crystal, system, method, remark, molecular adsorption energy (negative if bound) [eV]
amorphous SiO2 with 4.1 OH/nm², "tetrakis(dimethylamido)hafnium adsorbed on a full inhibitor layer of trimethoxy(propyl)silane (bound by Si(nPr)(OMe)3 + H* → SiC5H13O2* + CH4O; 2.8 per nm²), 1.45 nm² supercell", HSE06-D3(BJ)//r²SCAN+rVV10, not checked against measurements; one patch of a glass that a learned potential made; the slab has a lower form, -0.73